DFT results

Q: What does MACE-MPA-0 (machine-learned potential) give for a neutral N vacancy in Hf$_3$CN$_2$ [I4/mmm, no. 139] (30-atom simulation cell, with respect to the elemental phases)?
A: The E$_f$ is 3.7 eV.